With r2SCAN, we obtain for Ba2ZnSbO6 (Fm-3m, #225) (remark: doubtful) a phonon-limited resistivity at 300 K of 90.6 μΩ cm.